DFT results

With PBE0, we obtain for the Lu-C pair (Lu_Hf–C_O) in monoclinic hafnia a metastable (−/0) CTL above the VBM of 3.86 eV, a metastable (2−/−) CTL above the VBM of 3.82 eV and a metastable (3−/2−) CTL above the VBM of 3.81 eV.

With r2SCAN, we obtain for the (001) surface of CaCo2Ge2 [I4/mmm] (ending in half a plane of Ca over Ge) a sphere-integrated magnetisation of the outermost cobalt atoms of 0.75 Bohr magnetons.

With r2SCAN, we obtain for the C-P pair (C_i–P_Si) in 4H-silicon carbide a (2+/3+) CTL above the VBM of -0.15 eV, a (+/2+) CTL above the VBM of 0.37 eV, a (0/+) CTL above the VBM of 1.27 eV and a (−/0) CTL above the VBM of 1.70 eV.

With r²SCAN+rVV10, we obtain for a random alloy of Ba0.312Sr2.688GeO [Pnma] an E_f of -1.6 eV atom⁻¹.

With HSE06, we obtain for antisite Y on the Cu sublattice in YCuSe2 [P2/m] (remark: further charges may be stable) a (+/2+) CTL above the VBM of 1.40 eV and a (+/2+) CTL below the CBM of 0.21 eV.

With r²SCAN+rVV10 with HSE06 band edges, we obtain for a P substitutional on Si in Ag2MgSiTe4 [I-42m] (optimal growth conditions for forming the defect) a defect formation energy of the +1 charge state for EF at the valence band edge of 1.08 eV, a defect formation energy of the 0 charge state for EF at the valence band edge of 1.58 eV and a defect formation energy of the -1 charge state for EF at the valence band edge of 2.52 eV.

Calculations on Sr4BiI5 [C2/m] with r²SCAN+rVV10 with HSE06 band edges yield a p-type doping limit above the VBM of 0.12 eV and an n-type doping limit (E_CBM − EF) of -0.73 eV.

With r²SCAN+rVV10 with HSE06 band edges, we obtain for a Sn substitutional on As in anorpiment (arsenic(III) sulfide) [P-1] (lattice site 2i, frac. coords [0.06, 0.14, 0.33]) a no. of unpaired electrons for defect charge +1 of 0.00, a no. of unpaired electrons for defect charge 0 of 1 and a no. of unpaired electrons for defect charge -1 of 0.00.

With HSE06, we obtain for an O substitutional on Cl in Cs2LiScCl6 [R-3m] (site multiplicity 18, Wyckoff letter h, frac. coords 0.16 0.84 0.04) (remark: further charges may be stable) a (−/+) CTL above the VBM of 1.69 eV and a (−/+) CTL below the CBM of 3.73 eV.

Calculations on N interstitial migration in zinc-blende indium(III) phosphide (+1 charge state, unpaired electrons: 2) with RPA+ on r²SCAN's orbitals (remark: If the spin changes on the way, to 0 unpaired electrons, the barrier in r2SCAN could be as low as 1.08 eV; If the spin changes on the way, to 0 unpaired electrons, the barrier in HSE06 could be as low as 1.18 eV; r2SCAN's gap at that k-point is only 0.33 eV in one structure, and the RPA is unsure at small gaps) yield a 3D migration barrier of 1.64 eV.

With r2SCAN, we obtain for the (011) Y2NbRu2 surface [Immm] (Y termination above Ru) a direction-averaged surface stress (tensile positive) of 1.9 N/m.

Calculations on an interstitial H atom in X1-lutetium oxyorthosilicate with DD-RSH-CAM yield a (−/+) CTL above the VBM of 5.45 eV and a (−/+) CTL below the CBM of 2.55 eV.